Simulation summary

According to r²SCAN+rVV10, a surface Co atom (bonded to 9 Co, and to Cl of the adsorbate; level with the adsorbate-free surface's top heavy atom; one of 3 alike) beside the adsorbed product of the step HfCl4 → HfCl3* + Cl* on bare Co(0001) surface (coverage = 1.19/nm2) (remark: the product may have lower forms) has a shortest Co–Co bond length of 2.39 Å, a maximum Co–Co bond length of 2.53 Å and a Co–Cl bond length to the adsorbate of 2.31 Å.